Calculated properties

- a-InZnO (In:Zn = 2:1), In atom (with a share of the trapped electrons; neighbours O at 2.21, 2.22, 2.25 and 2.36 Å; nearest metal Zn at 2.72 Å; 1.84 Å from the defect) at an O vacancy with one H 3.8 Å away (charge -1; as H on metal; the missing O was bonded to 3 In and 1 Zn; the metals nearest to the vacant site are Zn at 1.8 Å, In at 1.8 Å, In at 2.2 Å, Zn at 2.9 Å and In at 3.2 Å): DFT (r2SCAN) (remark: a learned potential made the glass; it may ionize in a larger cell; metals trap two of the electrons, and in HSE06 such forms are almost never as stable as charge +1) gain of s electrons in the atom's sphere (relative to the same atom without the defect) 0.15
- B3 AlAs, defect pair of a Si substitutional on Al and a Si substitutional on Al (Si_Al–Si_Al), charge 0, Cs symmetry, local vibrational mode: the 4th highest of 6 found about its light atoms, mostly of atoms other than the defect's Si and Si, in a phonon gap: DFT (r2SCAN) (remark: its lab check passed, but had no case like this; the defect has a further local mode, which wasn't calculated) harmonic wavenumber 302 cm-1, harmonic wavenumber (³⁰Si in place of ²⁸Si at both of the defect's Si) 302 cm-1
- amorphous In-Ga-Zn oxide (In:Ga:Zn = 5:1:6), In atom (neighbours O at 2.04, 2.05, 2.06 and 2.07 Å; nearest metal Zn at 3.10 Å; 4.34 Å from the defect) at an O vacancy with one H 2.7 Å away (charge 0; as H on metal; the missing O was bonded to 1 In and 3 Zn; the metals nearest to the vacant site are Zn at 1.9 Å, Zn at 2.0 Å, In at 2.2 Å, Zn at 2.2 Å and Zn at 3.1 Å): LAK on r²SCAN geometries (remark: a learned potential made the glass; it may ionize in a larger cell; this form is never the stable one in HSE06) net s spin on the atom (in its PAW sphere) 0.008 electrons, net p spin on the atom (in its PAW sphere) 0.003 electrons, net d spin on the atom (in its PAW sphere) 0.000 electrons
- alpha-cristobalite SiO2 (101) surface carrying 4.9 × 10¹⁴ single silanols/cm², band of the rock of CH3 bonded to Si (the higher in wavenumber of 2 such; 4 modes per cell) at the reacting site after the step O-H* + SiMe3(NC4H8) → O-SiMe2(NC4H8)* + CH4, 1.6 nm² supercell: r²SCAN+rVV10 (remark: not checked against measurements; the product may have lower forms) infrared intensity (per cell, field normal to the surface) 42 km/mol